First-principles data

We ran HISS on the (001) surface plane of HfZrCuSi4 in Cmcm, no. 63 (5.5 Å thick) and found that its work function is 4.41 eV.
We ran EAM (force field) on PdFeCu3Ni2 in P1, no. 1 and found that its shear modulus (Hill average) is 44.97 GPa, its Young's modulus (Hill average) is 121.1 GPa, its highest zone-centre vibration of the computed cell is 253.4 cm⁻¹, its Poisson's ratio (Hill average) is 0.346, its longitudinal speed of sound in a polycrystal is 4.551 km/s and its transverse speed of sound in a polycrystal is 2.206 km/s.
When Mn at the Cr position (Mn_Cr) in CrF5 in Pbcm, no. 57 (1 in every 4 substituted) is calculated with EV93, the net spin moment of the cell is 5.001 μB and the largest spin moment on one atom is 2.045 μB.
We ran LDA on the (11-20) surface of Ga3N2P in P3m1 (6.8 Å film) and found that its ionization potential is 5.43 eV.
When Zn at the In position (Zn_In) in In2BP3 in I-4m2, no. 119 (1 in every 10 substituted) is calculated with PBEsol0 (remark: doubtful), the net spin moment of the cell is 0.250 μB and the largest spin moment on one atom is 0.037 μB.
When the (010) surface of Y3Cu4Zn2 in C2/m (8.5 Å film) is calculated with HSEsol, the density of states within about 0.2 eV of the Fermi level is 0.523 states/eV per atom.
We ran vdW-DF on the (110) surface plane of MnFe3PtPd in Pmm2, no. 25 (8.5 Å thick) and found that its work function is 4.46 eV.
We ran HSE06 on CaPd2InGa in P4/nmm, no. 129 and found that its calculated band gap is 0.00 eV.
We ran r2SCAN on Ga2NP in Cm, no. 8 and found that its lattice constant a is 12.95 Å, its lattice constant b is 3.527 Å and its lattice constant c is 6.087 Å.
We ran PET-OMat-S (machine-learned potential) on a neutral La-site vacancy (V_La) (next to 4 S, 1 Se and 4 Te) in a sheet of La2SeSTe4 (32-atom simulation cell, with respect to the elemental phases) and found that its formation energy is 5.93 eV.
When the (100) surface of Cs2MgCl4 in I4/mmm (10.1 Å film) is calculated with N12-SX (remark: doubtful: it includes the strain energy of another functional's geometry), the surface energy is 0.18 J/m².
When HfTiO4 in I41md is calculated with LDA, the volume is 11.1 Å³ per atom.
When the (100) surface plane of ZrCoSi3 in Cmmm, no. 65 (7.6 Å thick) is calculated with LDA (remark: doubtful: it includes the strain energy of another functional's geometry), the surface energy is 2.17 J/m².
When Zr at the Hf position (Zr_Hf) (site 3 of 3) in Hf5TaC4N2 in P-3m1, no. 164 (1 in every 15 substituted) is calculated with MS1 (remark: doubtful: it includes the strain energy of another functional's geometry), the substitution energy is 0.05 eV.
We ran r2SCAN on P at the O position (P_O) (site 3 of 6) in Bi2S3O12 in C2/c, no. 15 (1 in every 24 substituted) and found that its calculated widest gap near the Fermi level is 1.979 eV and its calculated gap between filled and empty levels is 1.979 eV.
We ran r2SCAN on Ti4Co7Si6 in Im-3m, no. 229 and found that its density of states within about 0.4 eV of the Fermi level is 0.722 states/eV per atom.